First-principles data

crystal	case	theory	remark	electron affinity [eV]
SnPtSe₄	2D sheet, both in-plane lattice constants changed by +1.2%	GGA-PBE	-	4.62
BN	2D sheet, uniaxial Δa/a0 = +1.2%, with a the shortest lattice vector	HSEsol	-	0.93
ordered Zn₀.₇₅Cd₀.₂₅Br₂	2D sheet	revTPSS	-	3.44
ordered In₀.₅Ga₀.₅Te	2D sheet	DFT-LDA	doubtful	4.12
GaSe	2D sheet	PBE+SOC	-	4.00
ordered SnS₀.₅Se₁.₅	2D sheet	rev-vdW-DF2	doubtful	5.30
NbSeI2	sheet	AM05	-	4.22
SnSSe	2D sheet	PBE+D3(BJ)	doubtful	5.05